DFT results

amorphous In-Ga mixed oxide with a molar In-to-Ga ratio of 3:1, O atom (bonded to 4 In; 3.94 Å from the defect) at interstitial H (charge -1; as a hydroxyl; nearest metals In at 2.4 Å, In at 2.5 Å, In at 2.6 Å, Ga at 2.9 Å and In at 2.9 Å); DFT-r2SCAN (remark: not checked against measurements; a learned potential made the glass; it may ionize in a larger cell; metals trap two of the electrons, and in HSE06 such forms are almost never as stable as charge +1; without the cell's charged background, about 0.2 eV higher per unit of positive charge; with the core hole its sign may differ); O 1s BE shift (initial state only) vs. mean O BE of the defect-free film 0.17 eV; O 1s BE shift (initial state only, same atom, defective minus pristine) 0.32 eV
amorphous indium gallium zinc oxide with an atomic ratio of In:Ga:Zn = 4:2:3, O atom (bonded to 1 Ga and 3 Zn; 3.21 Å from the defect) at interstitial H (charge -1; as H on metal; nearest metals In at 1.9 Å, Ga at 2.0 Å, Ga at 2.1 Å, Ga at 2.8 Å and Zn at 3.4 Å); DFT-r2SCAN (remark: not checked against measurements; a learned potential made the glass; usually not the lowest form at this charge; without the cell's charged background, about 0.2 eV higher per unit of positive charge; with the core hole its sign may differ); O 1s BE shift (initial state only) vs. mean O BE of the defect-free film 0.48 eV; O 1s BE shift (initial state only, same atom, defective minus pristine) 0.01 eV